* half-Heusler PtScSb [F-43m], compare: mixture: LDA volume in the local-density approximation 20.44 Å³/atom, formation energy in the local density approximation -1.222 eV per atom
* triclinic HCl8As [P-1]: r2SCAN+rVV10 calculated smallest direct gap 1.69 eV